Computed values

RPBE predicts that a Σ = 19 (331) symmetrical tilt boundary about the [1-10] axis in b.c.c. Nb (remark: not checked against measurements; the work of separation may be too high; may not be converged; may depend on the cell's size) has a work of separation of the interface of 3.17 J/m2. scalar-relativistic MP2 gives an isolated pair of neutral Mg and Zn atoms (lowest electronic state found, relative to the separate atoms) (remark: not checked against measurements) a pair potential V(r) at r = 1.1 Å of 38.59 eV, a pair potential V(r) at r = 1.2 Å of 26.31 eV, a pair potential V(r) at r = 1.3 Å of 18.60 eV, a pair potential V(r) at r = 1.4 Å of 13.52 eV, a pair potential V(r) at r = 1.5 Å of 10.02 eV and a pair potential V(r) at r = 1.6 Å of 7.556 eV. DFT-r2SCAN predicts that TaN (P-6m2) (WC-type structure, in uniaxial strain normal to (0001), lateral lattice held) (remark: past the first instability in r2SCAN) has a smallest Christoffel matrix eigenvalue ρv² over all directions at 15% tensile strain of 65.7 GPa, a smallest Christoffel matrix eigenvalue ρv² over all directions at 18% tensile strain of 36.3 GPa and a smallest Christoffel matrix eigenvalue ρv² over all directions at 27% tensile strain of -35.0 GPa. ωB97X-D3(BJ) gives gaseous NHBr2⁻ (doublet, in loosely held pieces, anion of: dibromoamine) a mode 1 harmonic frequency (6 modes sorted low to high) of 48 cm⁻¹, a mode 2 harmonic frequency (6 modes sorted low to high) of 186 cm⁻¹, a mode 3 harmonic frequency (6 modes sorted low to high) of 481 cm⁻¹, a mode 4 harmonic frequency (6 modes sorted low to high) of 666 cm⁻¹, a mode 5 harmonic frequency (6 modes sorted low to high) of 1332 cm⁻¹ and a mode 6 harmonic frequency (6 modes sorted low to high) of 3069 cm⁻¹. ωB97M-V//ωB97X-D3(BJ) predicts that the gas-phase dissociative ionization e⁻ + W(NtBu)2(NMe2) → W(NtBu)(NMe2)⁺ + NtBu + 2 e⁻ (remark: not checked against measurements; a ground state's spin is unsure; spin-contaminated) has a thermochemical threshold at 0 K of 11.91 eV. HSE06 on r²SCAN geometries gives a Zn atom (bonded to 4 O; 3.91 Å from the defect) at interstitial H (charge +1; as a hydroxyl; nearest metals Zn at 2.3 Å, Zn at 2.4 Å, Zn at 2.4 Å, In at 2.5 Å and Ga at 3.0 Å) in amorphous In-Ga-Zn oxide (In:Ga:Zn = 4:2:3) (remark: such values missed their lab check; a learned potential made the glass) a zinc-67 quadrupolar coupling C_Q of -19.2 MHz. r²SCAN ΔSCF predicts that an added Al atom (bonded to 4 O at 1.80 to 1.85 Å; 3.1 Å into the orthorhombic Hf0.5Zr0.5O2 from the electrode's outer plane that the polarization points towards) at Al on Zr's site (3.1 Å into the orthorhombic Hf0.5Zr0.5O2 from the electrode's outer plane that the polarization points towards) in a stack of W(001)/o-Hf0.5Zr0.5O2/W(001) heterostructure with excess O at an areal density of 6.0 nm⁻² (remark: atoms' shifts narrowly missed their lab check; one small model of the interface; the stack has a lower, rebuilt form; the oxide's binding energies are probably too high) has an Al 2p CEBE (zero at E_F, scale calibrated to one measured line) of 74.70 eV. RPBE predicts that Rh3W (P6_3/mmc, hexagonal) (remark: not checked against measurements) has a ρ₀λ product along a (constant mean free path approximation) of 11.8 ×10⁻¹⁶ Ω m², a (ρ₀λ)_c, constant mean free path of 8.53 ×10⁻¹⁶ Ω m² and a direction-averaged ρ₀λ product (constant mean free path approximation) of 10.4 ×10⁻¹⁶ Ω m². G0W0 from r²SCAN + r²SCAN relaxation energies gives tellurium-site phosphorus in paratellurite (tellurium(IV) oxide) (remark: a charge may not be stable; the host's gap may be too narrow; the carriers probably lie mostly on the host's atoms; not converged with the cell's size; not checked against measurements) a donor level (+/0) above E_v of 2.54 eV and an acceptor level (0/-) above E_v of 2.57 eV. rev-vdW-DF2 gives the dissociation of adsorbed SiI3CH3 to adsorbed CH3 and SiI3 on Si-terminated TiSi(210) (lattice constants b < c < a) (remark: not checked against measurements; an adsorbate has partly split) a ΔE of reaction with adsorbates at infinite separation of 0.08 eV. B2GP-PLYP-D3(BJ)//ωB97X-D3(BJ) predicts that the SiI⁻ + Br dissociation channel of electron attachment to an isolated SiBrI molecule (remark: not checked against measurements) has a thermochemical threshold at 0 K of 2.13 eV. LAK on r²SCAN geometries gives an In atom (neighbours O at 2.05, 2.14, 2.26 and 2.33 Å; nearest metal Zn at 2.76 Å; 2.83 Å from the defect) with the most spin in its sphere at an O vacancy holding one H (charge 0; as H on metal; the missing O was bonded to 3 In and 1 Zn; nearest metals Zn at 1.9 Å, In at 2.5 Å, Zn at 2.6 Å, In at 2.6 Å and In at 2.8 Å) in amorphous In-Ga-Zn oxide (In:Ga:Zn = 5:1:6) (remark: a learned potential made the glass; the structure isn't a minimum in HSE06; it may ionize in a larger cell; this form is never the stable one in HSE06) a s-projected atomic spin population (PAW sphere) of 0.104 electrons, a spin-up minus spin-down p occupancy of the atom's PAW sphere of 0.047 electrons and a d-projected spin population within the atomic PAW sphere of 0.002 electrons. ωB97M-V//ωB97X-D3(BJ) predicts that the SF5⁺ + F + 2e⁻ channel in electron ionization of gaseous SF6 (remark: not checked against measurements) has a thermochemical threshold at 0 K of 13.97 eV. rev-vdW-DF2 gives gaseous Ga2(NiPr2)2H4 (from the crystal with space group C2/c, 2 formula units per primitive cell, hypothetical packing copied from the Al analogue) a dipole moment magnitude of 0.00 D, a lowest ω_harm of 7 cm⁻¹ and a mean r(Ga–N) of 2.047 Å. r²SCAN+rVV10 predicts that sphalerite-type ZnO with Mg occupying 8.33% of the cation sublattice (0 GPa, Zn44Mg4O48 quasirandom supercell, single configuration) (remark: not checked against measurements) has an energy relative to the wurtzite-type (B4) structure of 19.7 meV per formula unit. ωB97X-D3(BJ) predicts that gaseous BBrI⁻ (singlet, anion of: bromoiodoboron) has an energy of zero-point vibrations of 0.059 eV. transition-state theory on ωB97M-V//r²SCAN+rVV10 predicts that the reaction Ru(tmm)(CO)3 → Ru(tmm)(CO)2* + CO (Ru(tmm)(CO)3 = tricarbonyl(trimethylenemethane)ruthenium) at a full inhibitor layer of (dimethylamino)trimethylsilane (bound by SiMe3(NMe2) + H* → SiC3H9* + C2H7N; 2.5 per nm²) on NH2/OH/NH-terminated amorphous Si2N2O (1.7, 3.4 and 3.4 groups/nm², respectively) (10 Pa gas pressure, 1.18 nm² cell) (remark: not checked against measurements; a spectator ligand has slipped on or left its metal; from a constrained structure, not a true saddle; its edge-sharing tetrahedra may be unusually reactive; one patch of a glass that a learned potential made; the slab has a lower form; with estimated vibrations) has an Arrhenius E_a of the reaction from the adsorbed state at 250 °C of 2.59 eV, a lg(k/s⁻¹) for the reaction starting from the adsorbed state, 250 °C of -11.2, a log10 of the back-reaction rate constant in s⁻¹ at 250 °C of 10.0 and a log10 of the reaction probability per impingement at T = 250 °C of -24.5. BEEF-vdW on rev-vdW-DF2 geometries gives an ordered monolayer of the phosphonic acid C18H39O3P (R-PO(OH)2 → RPO3* + H2, R = octadecyl) on bare W(110) surface (surface density 4.72 molecules per nm², 1 in each cell) (remark: this kind of calculation missed its lab check; such changes were mostly too negative) a ΔΦ of -1.58 eV. scalar-relativistic MP2 predicts that the Cu + Cu system (two neutral atoms in free space) (lowest state found, impact parameter b = 0, vs. E_cm) (remark: not checked against measurements) has an apsis of the collision at 1 eV of 1.674 Å, an apsis of the collision at 3 eV of 1.587 Å, an apsis of the collision at 10 eV of 1.420 Å and an apsis of the collision at 100 eV of 0.978 Å. DFT-HSE06 predicts that a nitrogen vacancy defect neighboring a gallium vacancy defect in hexagonal gallium mononitride (charge +2, spin 1, about Cs symmetry, nucleus: Ga with 4 N at 1.89 to 1.98 Å, 3.29 Å from the atom with the most spin, mean of 2 alike) (remark: the isotropic part lacks core polarization) has an isotropic hyperfine parameter a(⁶⁹Ga) of -10.4 MHz and an axial hyperfine coupling constant b of ⁶⁹Ga (with A∥ = a + 2b) of 0.30 MHz. transition-state theory with Eckart tunneling on PBE0-D3(BJ)//ωB97X-D3(BJ) predicts that TaI5 + CH3 → TaI4 + CH3I (abstraction, gas phase) (remark: not checked against measurements; strong spin-orbit coupling is left out) has a log10 of the high-pressure-limit rate constant (cm³ molecule⁻¹ s⁻¹) at 100 °C of -12.3, a log10 of the high-pressure-limit rate constant (cm³ molecule⁻¹ s⁻¹) at 200 °C of -12.3, a log10 of the high-pressure-limit rate constant (cm³ molecule⁻¹ s⁻¹) at 300 °C of -12.3 and a log10 of the high-pressure-limit rate constant (cm³ molecule⁻¹ s⁻¹) at 400 °C of -12.3. optB88-vdW//rev-vdW-DF2 predicts that SiH2Cl2(ads) → SiHCl2(ads) + H(ads) on NiSi(111) with mixed Ni/Si termination (remark: not checked against measurements) has a ΔE of reaction with adsorbates at infinite separation of -1.24 eV. DD-r²SCAN gives an interstitial hydrogen atom neighboring aluminum-site germanium in α-aluminium oxide (lowest-energy configuration for each charge state) (remark: not checked against measurements) a double acceptor level (-/2-) above E_v of 7.45 eV, a pressure coefficient of the (-1/-2) charge transition level with respect to the valence band edge of 40 meV/GPa and a pressure dependence of the (-1/-2) level depth below E_C, d(E_C − E_T)/dP of 11 meV/GPa. r²SCAN on HSE06 geometries predicts that zirconium-site aluminum in HfZrO4 (hafnium zirconate) (Pc, monoclinic) (polar orthorhombic phase, Hf and Zr in alternate (001) planes, charge +1, spin 1, about C1 symmetry) (remark: a lower, rearranged state exists) has a sum of Al atomic spin populations of -0.01 electrons, a sum of Hf atomic spin populations of -0.04 electrons, a sum of O atomic spin populations of 2.07 electrons and a sum of Zr atomic spin populations of -0.01 electrons.